Simulation summary

## molecular O2 at an interstitial site in a-InGaZnO4 generated with a cooling rate of 270 K/ps, charge -1, as a superoxide ion, with O bonded to Ga at 2.20 Å, In at 2.46 Å, and O bonded to In at 2.26 Å
DFT-r2SCAN results
remark: a learned potential made the glass
oxygen–oxygen bond length: 1.320 Å
highest harmonic vibrational frequency of the defect atoms (host fixed): 1194 1/cm
mean Bader charge on those oxygen atoms: -0.40 e